Calculated properties

| Compound | Case | Method | Remark | Computed energy band gap (counting any defect levels) [eV] |
|---|---|---|---|---|
| tetragonal (P42/nmc) ZrO2 with Ge on 25% of the cation sites | stress-free, one quasi-random Zr24Ge8O64 cell | r2SCAN+rVV10 | not checked against measurements; the tetragonal cell is distorted, and is tetragonal only on average | 3.8 |